- reduced-density amorphous InGaZnO$_4$ (ρ = 5.53 g cm⁻³), O atom (bonded to 3 Ga; 3.97 Å from the defect) at an O vacancy (charge 0; the missing O was bonded to 1 Ga and 2 Zn; nearest metals Zn at 1.7 Å, Ga at 1.9 Å, Zn at 2.5 Å, Zn at 3.3 Å and Ga at 3.8 Å): r²SCAN (remark: such values missed their lab check; a learned potential made the glass; it may ionize in a larger cell) oxygen-17 quadrupolar coupling C_Q 4.51 MHz, η (EFG) 0.65